First-principles data

Within DFT-r2SCAN, YPdPt4 in F-43m is found to have a reflectance (450 nm) of 62 %, a reflectance (550 nm) of 66 %, a reflectance (633 nm) of 60 % and a reflectance (650 nm) of 58 %.
Within DFT-r2SCAN, Zn11In3 in Immm is found to have a reflectance (450 nm) of 88 %, a reflectance (550 nm) of 87 %, a reflectance (633 nm) of 89 % and a reflectance (650 nm) of 89 %.
HfRhAu2 in Pmmn was studied in DFT-r2SCAN, where its reflectance (450 nm) equals 53 %, its reflectance (550 nm) equals 46 %, its reflectance (633 nm) equals 48 % and its reflectance (650 nm) equals 48 %.
Sc4CuGa3 in R-3m was studied in DFT-r2SCAN, where its reflectance (450 nm) equals 49 %, its reflectance (550 nm) equals 53 %, its reflectance (633 nm) equals 54 % and its reflectance (650 nm) equals 53 %.
Within DFT-r2SCAN, BaLa5Ag6 in Cmmm is found to have a reflectance (450 nm) of 43 %, a reflectance (550 nm) of 57 %, a reflectance (633 nm) of 48 % and a reflectance (650 nm) of 48 %.
Sr2Pd9Al16 in Immm was studied in DFT-r2SCAN, where its reflectance (450 nm) equals 48 %, its reflectance (550 nm) equals 52 %, its reflectance (633 nm) equals 64 % and its reflectance (650 nm) equals 66 %.
Within DFT-r2SCAN, LaNiZn in Pnma is found to have a reflectance (450 nm) of 57 %, a reflectance (550 nm) of 58 %, a reflectance (633 nm) of 57 % and a reflectance (650 nm) of 57 %.
EuNiAl4Si2 in P4/mmm was studied in DFT-r2SCAN, where its reflectance (450 nm) equals 53 %, its reflectance (550 nm) equals 52 %, its reflectance (633 nm) equals 51 % and its reflectance (650 nm) equals 51 %.